First-principles data

## (11-20)-oriented Al2NP surface [R3m], 3.4 Å thick layer
DFT-PBEsol results
electron affinity: 3.1 eV